First-principles data

r2SCAN meta-GGA predicts that the neutral V_Rh defect (6-fold site) in AgRh5Se8 (I-4m2, tetragonal) (28-atom cell) has a density of electronic states g(E) within roughly 0.4 eV on either side of the Fermi level of 0.519 states/eV per atom.

DFT (PBEsol) gives Cu4Ge4Ta5 (P-1, triclinic) (remark: doubtful: it relaxed to a cell whose proportions differ from the given one's by over 8%) a density of electronic states g(E) within roughly 0.4 eV on either side of the Fermi level of 0.300 states/eV per atom.

HSE06 hybrid DFT predicts that In2IrZn (P63/mmc, hexagonal) has a density of electronic states g(E) within roughly 0.4 eV on either side of the Fermi level of 0.178 states/eV per atom.

TM predicts that the neutral O_i defect in NScZnZr2 (P4/mmm, tetragonal) (30-atom cell) has a density of electronic states g(E) within roughly 0.4 eV on either side of the Fermi level of 0.530 states/eV per atom.

r2SCAN meta-GGA gives the Al_Mg defect in IrMgP (Pnma, orthorhombic) (1 in 8) a density of electronic states g(E) within roughly 0.4 eV on either side of the Fermi level of 0.304 states/eV per atom.

DFT (PBEsol) gives the neutral V_Pd defect in Co2Ni5Pd (Pbam, orthorhombic) (32-atom cell) a density of electronic states g(E) within roughly 0.4 eV on either side of the Fermi level of 1.395 states/eV per atom, a spin polarisation near the Fermi level of -73.47 %, a total spin magnetic moment of the cell of 28.61 μ_B and a largest atomic spin magnetic moment of 1.825 μ_B.

BLYP gives AgAu2Pd9 (P4/mmm, tetragonal) a density of electronic states g(E) within roughly 0.4 eV on either side of the Fermi level of 1.232 states/eV per atom.

r2SCAN meta-GGA gives Hf substituting for Nb (14-fold site) in Ta2Nb2W7Mo (P3m1) (1 in 6) a density of electronic states g(E) within roughly 0.4 eV on either side of the Fermi level of 0.497 states/eV per atom.